DFT results

A sheet of Ga2TeSe [P3m1] (1 layer) was studied in r2SCAN+D3(BJ) (remark: doubtful), where its ionization potential equals 5.33 eV.
A sheet of Mo$_{3}$Te$_{4}$Se$_{2}$ was studied in WC, where its ionization potential equals 5.02 eV.
Hg$_{2}$MgS$_{3}$ (11$\bar{2}$0) [P3m1] (6.2-Å-thick slab) was studied in LAK, where its ionization potential equals 6.05 eV.
ZrGeO$_{4}$ (001) [I4$_{1}$/a] (7.9-Å-thick slab) was studied in HSE06@PBE, where its ionization potential equals 8.74 eV.
Within DFT-HSE06, ScInO$_{3}$ (100) [C2/m] (11.5-Å-thick slab) is found to have an ionization potential of 7.20 eV.
Within DFT-PBEsol, the (110) surface of orthorhombic tridymite (SiO2) [C2221] (4.4 Å film) is found to have an ionization potential of 8.39 eV. When SiO2 (amorphous) is measured, the ionisation energy is 9.4 eV.
Sn$_{2}$Ge$_{4}$Se$_{3}$Te$_{3}$ (010) [Cm] (18.8-Å-thick slab) was studied in rev-vdW-DF2, where its ionization potential equals 4.65 eV.
Within PBE+D3(BJ), KF (001) [Fm$\bar{3}$m] (16.3-Å-thick slab) is found to have an ionization potential of 5.97 eV. Experimentally, KF (Fm-3m) has an ionisation energy of 10.44 eV (photoelectric threshold).
A sheet of GeSb$_{2}$Se$_{2}$Te$_{2}$ [R3m] (1 monolayer) was studied in LAK (remark: doubtful), where its ionization potential equals 5.82 eV.
A sheet of BiSbTe3 [R3m] (1 layer) was studied in r2SCAN+D4 (remark: doubtful), where its ionization potential equals 5.27 eV.
A sheet of BN [P$\bar{6}$m2] (1 monolayer) was studied in DFT-HSE06, where its ionization potential equals 6.58 eV.
The (100) surface of anatase-type ZrO2 [I41/amd] (10.1 Å film) was studied in DFT-PBE, where its ionization potential equals 6.48 eV.
A sheet of GeSb$_{2}$SeTe$_{3}$ was studied in DFT (LDA) (remark: doubtful), where its ionization potential equals 5.27 eV.
Within DFT-r2SCAN, the (100) surface of In4GaAs2Bi3 [I-4m2] (4.6 Å film) is found to have an ionization potential of 4.38 eV.
Within DFT-r2SCAN, CuPt-ordered Ga$_{2}$PAs (11$\bar{2}$0) [R3m] (7.8-Å-thick slab) is found to have an ionization potential of 5.40 eV.
Within MS2, a sheet of SnGeHf$_{2}$O$_{6}$ (remark: doubtful) is found to have an ionization potential of 6.12 eV.